Relaxed structures from a DFT study of Au on Ga's site at the As core of the Frank partial of vacancy type in GaAs (F-43m)

They can include metastable forms and reference structures, such as a clean host or a free molecule. Learned potentials proposed many of the starting structures, and made any amorphous part.

The defect in the dipole's cell (As308AuGa307, charge -1, net moment 1 μB), relaxed in r2SCAN:
616
Lattice="21.3215 -21.2769 -1.8854 20.0624 21.2769 1.9412 0 0 16.0337" pbc="T T T"
Ga 10.284 -3.578 -0.083
Ga 26.29 -11.034 0.031
As 26.292 -8.577 0.031
Ga 21.703 -7.756 0.049
Ga 28.54 -7.611 0.007
As 33.071 -7.451 0.032
Ga 7.87 -6.618 0.047
As 21.71 -5.31 0.048
As 28.513 -5.203 0.02
As 14.845 -4.959 0.049
Ga 24.009 -4.543 0.037
As 7.918 -4.157 0.048
Ga 30.557 -3.879 0.033
Ga 3.361 -2.959 0.039
As 24.104 -2.109 0.034
Ga 29.544 -1.697 0.033
Ga 26.366 -1.224 0.02
As 19.112 -18.347 0.094
Ga 21.503 -17.586 0.098
As 21.59 -15.121 0.074
Ga 23.951 -14.344 0.062
Ga 16.951 -14.104 0.077
As 23.974 -11.878 0.05
As 17.005 -11.639 0.067
Ga 19.351 -10.952 0.063
Ga 12.432 -10.403 0.074
As 19.382 -8.501 0.057
As 12.447 -7.951 0.081
Ga 14.813 -7.389 0.051
Ga 35.276 -6.263 0.052
Ga 17.189 -4.329 0.058
As 35.282 -3.736 0.051
Ga 37.642 -2.854 0.058
As 17.245 -1.911 0.079
Ga 19.558 -1.174 0.062
Ga 12.662 -0.606 0.051
As 3.511 -0.475 0.067
As 37.714 -0.358 0.053
Ga 14.946 2.107 0.208
As 12.591 1.737 0.836
Ga 9.467 7.588 1.8
As 14.094 7.653 1.924
As 9.533 10.045 1.881
Ga 11.687 11.338 1.913
Ga 27.457 -14.266 2.049
Ga 29.688 -10.614 2.021
As 29.762 -8.152 2.033
Ga 25.152 -7.764 2.039
Ga 31.895 -6.782 2.041
As 25.153 -5.313 2.038
As 11.316 -4.471 2.037
Ga 27.412 -4.385 2.025
As 31.891 -4.271 2.039
As 4.499 -3.849 2.041
Ga 34.058 -2.936 2.048
As 27.73 -1.953 2.027
As 13.695 -1.712 2.045
Ga 22.995 -1.248 2.042
As 7.132 -0.647 2.008
As 34.069 -0.307 2.042
Ga 31.878 0.992 2.029
As 22.99 1.179 2.042
Ga 25.297 1.953 2.031
As 4.99 2.808 2.021
As 32.16 3.474 2.022
Ga 7.394 3.654 2.009
Ga 34.546 4.029 2.024
As 25.303 4.36 2.022
As 18.538 4.521 2.042
Ga 27.648 4.926 2.021
Ga 20.824 5.301 2.025
As 7.352 6.226 1.96
As 34.656 6.515 2.012
As 27.727 7.359 2.006
As 20.847 7.74 1.993
Ga 30.106 7.863 2.008
Ga 23.16 8.479 1.997
Ga 16.336 8.58 1.963
As 30.127 10.318 1.999
As 23.19 10.921 1.984
As 16.308 11.023 1.95
Ga 25.53 11.606 1.99
Ga 18.612 11.863 1.965
As 25.569 14.05 1.982
As 18.638 14.319 1.957
Ga 20.978 15.101 1.969
As 21.048 17.56 1.963
As 22.687 -18.411 2.108
Ga 17.944 -17.495 2.096
As 25.123 -15.149 2.075
As 18.068 -15.015 2.081
Ga 20.431 -14.282 2.079
As 20.484 -11.818 2.066
As 27.471 -11.768 2.05
As 13.55 -11.339 2.067
Ga 22.82 -11.048 2.056
Ga 15.902 -10.717 2.07
As 22.844 -8.589 2.051
As 15.924 -8.268 2.066
As 8.96 -7.567 2.053
Ga 18.271 -7.624 2.062
Ga 11.307 -6.951 2.051
As 18.295 -5.187 2.062
Ga 20.608 -4.455 2.054
Ga 13.723 -4.107 2.051
Ga 6.874 -3.124 2.052
As 20.69 -2.019 2.055
Ga 16.073 -1.076 2.068
Ga 4.827 0.293 2.07
Ga 38.958 0.45 2.055
As 16.253 1.315 2.085
Ga 18.518 2.09 2.058
Ga 13.985 5.256 2.126
As 11.563 4.757 2.524
As 12.734 1.498 3.364
As 10.853 6.889 3.665
Ga 12.899 8.279 3.906
As 12.893 10.713 3.924
As 15.149 14.248 3.945
As 26.282 -8.572 4.049
As 12.449 -7.937 4.032
Ga 28.515 -7.578 4.03
As 33.076 -7.469 4.043
As 28.499 -5.18 4.037
Ga 24.013 -4.544 4.044
Ga 30.556 -3.878 4.04
Ga 3.35 -2.963 4.034
As 24.106 -2.11 4.046
Ga 29.544 -1.696 4.018
Ga 19.556 -1.168 4.048
Ga 26.369 -1.229 4.042
As 3.475 -0.48 4.028
Ga 1.154 0.392 4.016
As 30.538 0.499 4.038
Ga 35.364 0.513 4.038
As 26.401 1.151 4.044
Ga 21.859 2.017 4.046
Ga 15.027 2.107 4.017
As 8.544 2.608 4.04
As 35.621 3.044 4.033
Ga 3.766 3.645 3.994
As 28.739 4.117 4.043
As 21.915 4.451 4.036
Ga 31.127 4.478 4.038
Ga 24.222 5.192 4.042
Ga 17.428 5.341 4.044
As 31.214 6.935 4.018
Ga 33.579 7.479 4.019
As 24.274 7.621 4.002
As 17.439 7.775 3.987
Ga 26.614 8.276 3.989
Ga 19.733 8.581 3.998
As 26.645 10.708 3.988
As 19.747 11.029 3.976
Ga 29.019 11.253 3.999
Ga 15.132 11.769 3.953
Ga 22.073 11.792 3.985
As 22.117 14.245 3.976
Ga 24.47 14.964 3.985
Ga 17.468 15.127 3.959
As 17.504 17.596 3.951
Ga 19.875 18.397 3.962
As 19.974 20.874 3.956
As 19.111 -18.347 4.105
Ga 21.502 -17.588 4.11
As 21.585 -15.123 4.089
Ga 23.943 -14.347 4.08
Ga 16.95 -14.111 4.082
As 23.964 -11.879 4.066
As 17.005 -11.645 4.071
Ga 19.351 -10.954 4.07
Ga 26.275 -11.031 4.053
Ga 12.439 -10.39 4.054
As 19.383 -8.504 4.064
Ga 21.706 -7.758 4.056
Ga 14.813 -7.369 4.075
Ga 7.861 -6.634 4.058
Ga 35.276 -6.267 4.059
As 21.714 -5.313 4.054
As 14.837 -4.932 4.077
Ga 17.186 -4.325 4.066
As 7.897 -4.167 4.059
As 35.282 -3.738 4.051
Ga 37.64 -2.853 4.066
As 17.243 -1.906 4.053
Ga 12.69 -0.788 4.111
As 37.712 -0.356 4.058
Ga 8.187 0.099 4.121
As 19.561 1.262 4.087
As 15.168 4.501 4.084
Ga 10.265 -3.638 4.153
Ga 11.016 3.093 4.233
As 10.332 -1.22 4.796
Ga 28.616 1.826 4.799
Ga 9.562 7.322 5.79
As 9.6 9.876 5.835
As 7.349 6.146 5.905
As 13.995 7.523 5.939
Ga 11.686 11.309 5.926
As 27.491 -11.804 6.039
Ga 29.718 -10.668 5.959
As 29.775 -8.188 6.004
Ga 31.893 -6.783 6.038
Ga 27.409 -4.374 6.044
As 31.89 -4.268 6.045
As 4.47 -3.854 6.045
As 27.748 -1.947 6.042
Ga 22.973 -1.259 6.048
Ga 4.661 0.327 6.046
Ga 31.938 0.871 6.04
As 22.945 1.168 6.047
Ga 25.224 1.913 6.037
As 4.956 2.813 6.007
As 32.157 3.41 6.031
Ga 7.384 3.59 6.016
Ga 34.531 4.018 6.035
As 25.344 4.341 6.028
Ga 27.674 5.061 6.025
Ga 20.807 5.29 6.041
As 34.654 6.506 6.025
As 27.713 7.457 6.013
As 20.858 7.732 5.999
Ga 30.11 7.883 6.015
Ga 16.249 8.511 5.981
Ga 23.17 8.479 6.004
As 30.135 10.335 6.006
As 23.19 10.919 5.991
As 16.283 10.976 5.963
Ga 25.534 11.584 5.998
Ga 18.591 11.839 5.976
As 25.563 14.035 5.992
As 18.627 14.302 5.966
Ga 20.969 15.092 5.975
As 21.039 17.553 5.969
As 22.698 -18.411 6.121
Ga 17.942 -17.494 6.105
As 25.143 -15.154 6.081
As 18.064 -15.014 6.091
Ga 20.425 -14.282 6.09
Ga 27.502 -14.316 6.054
As 20.48 -11.817 6.077
As 13.541 -11.32 6.07
Ga 22.815 -11.046 6.069
Ga 15.901 -10.732 6.074
As 22.842 -8.586 6.062
As 15.927 -8.288 6.065
Ga 25.147 -7.755 6.051
As 8.975 -7.578 6.059
Ga 18.27 -7.63 6.068
Ga 11.36 -7.093 6.065
As 25.151 -5.306 6.05
As 18.293 -5.195 6.066
As 11.41 -4.666 6.06
Ga 20.605 -4.462 6.058
Ga 13.744 -4.011 6.085
Ga 6.84 -3.17 6.064
Ga 34.073 -2.952 6.056
As 20.663 -2.027 6.058
As 13.85 -1.567 6.118
Ga 16.199 -1.035 6.074
As 6.92 -0.642 6.103
As 34.13 -0.338 6.051
Ga 38.957 0.448 6.069
As 16.052 1.368 6.125
Ga 18.384 2.106 6.075
As 18.507 4.532 6.069
Ga 13.894 5.072 6.069
As 12.102 3.435 6.37
As 10.38 -1.192 7.327
Ga 28.615 1.829 7.272
As 10.708 6.856 7.848
Ga 12.83 8.196 7.937
As 12.875 10.66 7.936
Ga 26.289 -11.035 8.043
As 26.291 -8.577 8.046
Ga 28.538 -7.611 8.021
As 33.071 -7.457 8.049
As 28.512 -5.203 8.036
As 7.918 -4.176 8.048
Ga 30.557 -3.88 8.049
Ga 10.281 -3.623 7.965
As 24.103 -2.107 8.049
Ga 29.544 -1.698 8.05
Ga 26.366 -1.224 8.036
Ga 8.332 0.2 7.972
Ga 1.163 0.393 8.047
As 30.535 0.5 8.038
As 26.401 1.156 8.033
As 19.568 1.257 8.047
As 35.621 3.041 8.041
Ga 3.781 3.644 8.014
As 28.738 4.122 8.013
As 21.924 4.449 8.039
Ga 31.128 4.478 8.019
Ga 24.227 5.19 8.015
As 31.215 6.936 8.017
Ga 33.575 7.492 8.021
As 24.272 7.619 8.014
As 17.448 7.776 7.982
Ga 26.612 8.271 8.034
Ga 19.741 8.58 7.992
As 26.641 10.703 8.013
As 19.75 11.028 7.982
Ga 29.014 11.246 8.01
Ga 15.11 11.752 7.958
Ga 22.075 11.79 7.992
As 15.143 14.24 7.953
As 22.113 14.243 7.983
Ga 24.463 14.956 7.989
Ga 17.463 15.123 7.966
As 17.503 17.595 7.96
Ga 19.877 18.398 7.971
As 19.984 20.876 7.973
As 19.114 -18.347 8.112
Ga 21.505 -17.587 8.119
As 21.589 -15.122 8.093
Ga 23.949 -14.347 8.084
Ga 16.95 -14.105 8.094
As 23.973 -11.88 8.068
As 17.005 -11.64 8.083
Ga 19.35 -10.952 8.08
Ga 12.434 -10.41 8.087
As 19.382 -8.502 8.073
As 12.452 -7.958 8.091
Ga 21.703 -7.756 8.066
Ga 14.818 -7.394 8.065
Ga 7.87 -6.644 8.059
Ga 35.275 -6.265 8.069
As 21.71 -5.31 8.063
As 14.852 -4.964 8.06
Ga 24.009 -4.541 8.054
Ga 17.195 -4.331 8.072
As 35.281 -3.738 8.068
Ga 3.359 -2.961 8.053
Ga 37.64 -2.855 8.076
As 17.251 -1.912 8.089
Ga 19.562 -1.174 8.074
Ga 12.7 -0.598 8.091
As 3.496 -0.476 8.08
As 37.71 -0.358 8.075
Ga 35.362 0.511 8.066
Ga 21.864 2.015 8.052
As 8.587 2.817 8.055
As 15.108 4.519 8.115
Ga 17.384 5.345 8.078
Ga 14.953 2.114 8.227
Ga 10.733 4.341 8.165
As 12.601 1.731 8.885
Ga 9.476 7.563 9.808
As 14.093 7.652 9.941
As 9.536 10.025 9.894
Ga 11.686 11.33 9.929
Ga 29.687 -10.616 10.029
As 29.761 -8.153 10.045
Ga 27.411 -4.384 10.04
As 27.729 -1.953 10.043
Ga 31.876 0.992 10.047
Ga 25.297 1.953 10.048
As 4.98 2.81 10.038
As 32.16 3.474 10.039
Ga 34.545 4.028 10.041
As 25.303 4.359 10.039
Ga 27.648 4.925 10.037
Ga 20.825 5.301 10.041
As 7.364 6.179 9.963
As 34.655 6.514 10.028
As 27.727 7.357 10.022
As 20.847 7.74 10.01
Ga 30.106 7.86 10.024
Ga 23.161 8.478 10.014
Ga 16.337 8.579 9.98
As 30.128 10.314 10.013
As 23.19 10.921 10
As 16.309 11.022 9.967
Ga 25.53 11.602 10.007
Ga 18.613 11.863 9.982
As 25.566 14.048 9.996
As 18.639 14.319 9.974
Ga 20.98 15.101 9.986
As 21.047 17.561 9.98
As 22.697 -18.413 10.129
Ga 17.944 -17.495 10.114
As 25.129 -15.157 10.091
As 18.068 -15.015 10.098
Ga 20.431 -14.282 10.098
Ga 27.464 -14.277 10.052
As 20.483 -11.818 10.084
As 27.473 -11.776 10.053
As 13.551 -11.343 10.082
Ga 22.82 -11.049 10.074
Ga 15.903 -10.72 10.086
As 22.844 -8.589 10.067
As 15.926 -8.271 10.082
Ga 25.152 -7.764 10.053
As 8.965 -7.58 10.066
Ga 18.272 -7.625 10.078
Ga 11.316 -6.978 10.064
Ga 31.894 -6.783 10.055
As 25.152 -5.313 10.054
As 18.298 -5.189 10.078
As 11.335 -4.502 10.056
Ga 20.61 -4.456 10.07
As 31.89 -4.272 10.055
Ga 13.739 -4.122 10.066
As 4.51 -3.841 10.054
Ga 6.902 -3.172 10.055
Ga 34.057 -2.936 10.065
As 20.692 -2.019 10.07
As 13.723 -1.727 10.059
Ga 22.996 -1.248 10.058
Ga 16.093 -1.079 10.081
As 7.179 -0.659 10.053
As 34.067 -0.308 10.06
Ga 4.825 0.306 10.055
Ga 38.959 0.45 10.077
As 22.99 1.179 10.058
As 16.258 1.314 10.102
Ga 18.523 2.091 10.074
Ga 7.393 3.591 10.06
As 18.538 4.521 10.058
Ga 13.991 5.257 10.145
As 11.571 4.735 10.562
As 12.752 1.492 11.401
As 10.852 6.88 11.686
Ga 12.899 8.275 11.925
As 12.893 10.71 11.941
As 12.453 -7.949 12.049
Ga 28.515 -7.579 12.042
Ga 29.543 -1.696 12.037
As 3.528 -0.483 12.046
Ga 1.183 0.39 12.031
Ga 15.043 2.11 12.04
Ga 3.778 3.635 12.037
As 31.214 6.934 12.035
Ga 33.579 7.476 12.035
As 24.273 7.619 12.019
As 17.441 7.777 12.004
Ga 26.613 8.273 12.005
Ga 19.735 8.584 12.015
As 26.644 10.705 12.004
As 19.75 11.032 11.993
Ga 29.02 11.242 12.014
Ga 15.132 11.768 11.97
Ga 22.077 11.795 12.002
As 15.15 14.247 11.961
As 22.123 14.25 11.992
Ga 24.479 14.964 12.004
Ga 17.469 15.127 11.976
As 17.506 17.596 11.969
Ga 19.877 18.396 11.981
As 19.977 20.873 11.981
As 19.115 -18.347 12.122
Ga 21.507 -17.59 12.131
As 21.589 -15.125 12.105
Ga 23.949 -14.349 12.098
Ga 16.949 -14.11 12.1
As 23.966 -11.881 12.08
As 17.005 -11.645 12.089
Ga 19.351 -10.953 12.088
Ga 26.277 -11.034 12.062
Ga 12.441 -10.399 12.07
As 26.283 -8.575 12.061
As 19.383 -8.503 12.082
Ga 21.705 -7.758 12.073
As 33.076 -7.465 12.058
Ga 14.815 -7.375 12.091
Ga 7.865 -6.654 12.072
Ga 35.277 -6.265 12.075
As 21.713 -5.312 12.072
As 28.499 -5.181 12.052
As 14.843 -4.94 12.096
Ga 24.013 -4.545 12.061
Ga 17.191 -4.328 12.083
As 7.909 -4.193 12.071
Ga 30.555 -3.878 12.056
As 35.282 -3.737 12.067
Ga 3.365 -2.966 12.055
Ga 37.641 -2.853 12.083
As 24.105 -2.111 12.064
As 17.252 -1.909 12.07
Ga 19.562 -1.169 12.065
Ga 26.369 -1.229 12.059
Ga 12.725 -0.807 12.112
As 37.712 -0.356 12.077
As 30.537 0.499 12.056
Ga 35.363 0.513 12.056
As 26.4 1.151 12.061
As 19.563 1.262 12.103
Ga 21.86 2.017 12.063
As 8.564 2.597 12.093
As 35.622 3.045 12.05
As 28.738 4.116 12.06
As 15.171 4.504 12.104
As 21.915 4.451 12.053
Ga 31.126 4.477 12.056
Ga 24.221 5.191 12.059
Ga 17.431 5.343 12.061
Ga 10.28 -3.673 12.153
Ga 8.277 0.081 12.186
Ga 11.034 3.079 12.286
As 10.387 -1.27 12.755
Ga 28.615 1.826 12.817
Ga 9.554 7.343 13.806
As 9.598 9.891 13.848
As 7.348 6.172 13.914
Ga 11.687 11.314 13.942
Ga 29.717 -10.659 13.976
As 29.774 -8.181 14.02
As 4.992 2.805 14.039
As 32.157 3.411 14.048
As 25.343 4.341 14.045
Ga 27.673 5.06 14.042
As 34.653 6.507 14.043
As 13.999 7.526 13.958
As 27.712 7.456 14.03
As 20.858 7.731 14.016
Ga 30.109 7.882 14.033
Ga 16.251 8.514 13.998
Ga 23.169 8.478 14.021
As 30.135 10.333 14.025
As 23.189 10.918 14.008
As 16.285 10.978 13.98
Ga 25.533 11.58 14.015
Ga 18.593 11.842 13.993
As 25.564 14.03 14.01
As 18.63 14.304 13.983
Ga 20.973 15.094 13.993
As 21.049 17.556 13.984
As 22.705 -18.411 14.138
Ga 17.942 -17.494 14.121
As 25.148 -15.156 14.097
As 18.065 -15.013 14.107
Ga 20.427 -14.281 14.105
Ga 27.502 -14.298 14.071
As 20.482 -11.816 14.093
As 27.489 -11.792 14.054
As 13.54 -11.319 14.091
Ga 22.817 -11.046 14.084
Ga 15.9 -10.731 14.092
As 22.843 -8.586 14.078
As 15.926 -8.287 14.087
Ga 25.15 -7.759 14.066
As 8.974 -7.578 14.082
Ga 18.269 -7.629 14.086
Ga 11.361 -7.102 14.08
Ga 31.892 -6.78 14.055
As 25.152 -5.309 14.067
As 18.292 -5.195 14.086
As 11.413 -4.684 14.075
Ga 20.604 -4.462 14.077
Ga 27.41 -4.377 14.061
As 31.89 -4.266 14.061
Ga 13.741 -4.016 14.099
As 4.469 -3.867 14.066
Ga 6.843 -3.198 14.072
Ga 34.073 -2.951 14.072
As 20.662 -2.027 14.078
As 27.748 -1.949 14.059
As 13.861 -1.575 14.133
Ga 22.972 -1.259 14.066
Ga 16.206 -1.038 14.091
As 6.974 -0.711 14.111
As 34.129 -0.337 14.068
Ga 4.73 0.311 14.088
Ga 38.967 0.449 14.081
Ga 31.937 0.872 14.057
As 22.945 1.167 14.065
As 16.059 1.365 14.145
Ga 25.223 1.912 14.055
Ga 18.387 2.106 14.092
Ga 7.419 3.625 14.079
Ga 34.531 4.019 14.053
As 18.508 4.532 14.086
Ga 13.897 5.076 14.091
Ga 20.807 5.289 14.058
As 12.095 3.464 14.422
As 10.36 -1.178 15.266
Ga 28.614 1.829 15.29
As 10.703 6.905 15.866
Au 8.404 0.327 16.008
As 26.4 1.155 16.05
Ga 3.793 3.636 16.036
As 28.738 4.123 16.03
Ga 31.127 4.479 16.036
Ga 24.226 5.19 16.032
As 31.214 6.937 16.036
Ga 33.575 7.493 16.04
As 24.271 7.619 16.031
As 17.447 7.775 15.999
Ga 12.835 8.21 15.954
Ga 19.74 8.579 16.01
As 12.877 10.67 15.952
As 26.64 10.702 16.031
As 19.748 11.026 15.999
Ga 29.012 11.248 16.029
Ga 15.112 11.757 15.974
Ga 22.072 11.786 16.009
As 15.144 14.243 15.969
As 22.11 14.238 16.001
Ga 24.459 14.948 16.01
Ga 17.465 15.126 15.983
As 17.508 17.597 15.975
Ga 19.884 18.399 15.988
As 20 20.876 15.984
Ga 1.179 0.391 16.059
As 30.535 0.5 16.055
Ga 35.365 0.511 16.08
As 19.568 1.256 16.067
Ga 21.863 2.015 16.07
As 8.637 2.906 16.101
As 35.622 3.042 16.057
As 21.923 4.448 16.056
As 15.11 4.515 16.135
Ga 17.382 5.344 16.096
Ga 26.611 8.271 16.051
Ga 10.67 4.418 16.159
